Simulation summary

At the PBE+D3(BJ) level, Al1 B1 N1 P1 (No. 187) (under biaxial strain of -0.8% in the (0001) plane) shows a lattice constant a of 3.135 Å, a unit-cell edge length c of 6.490 Å, a volumetric mass density of 2.487 g/cc, a mean distance to the closest neighbouring atom of 1.810 Å, a d_min(P–first shell) of 1.810 Å and a maximum first-shell P–neighbour separation r_max of 1.810 Å.

At the DFT-PBEsol level, TlGaTi2S6 (Pmm2) (-1% uniaxial strain along [100]) shows a lattice constant a of 4.736 Å, a cell length b of 9.434 Å, a unit-cell edge length c of 5.092 Å, a volumetric mass density of 4.104 g/cc, a mean distance to the closest neighbouring atom of 2.329 Å and a d_min(Ti–first shell) of 2.127 Å.

According to rev-vdW-DF2, Mo2 Te8 Ti1 W1 (No. 25) (under biaxial strain of -1.5% in the (010) plane) has a lattice constant a of 3.514 Å, a cell length b of 14.02 Å, a unit-cell edge length c of 6.128 Å, a volumetric mass density of 7.948 g/cc, a mean distance to the closest neighbouring atom of 2.731 Å and a d_min(W–first shell) of 2.729 Å.

At the DFT-PBE level, a sheet of W2SSe3 shows a lattice constant a of 3.287 Å, a cell length b of 5.689 Å, a mean distance to the closest neighbouring atom of 2.483 Å and a thickness t measured between outermost atomic centres of 3.414 Å.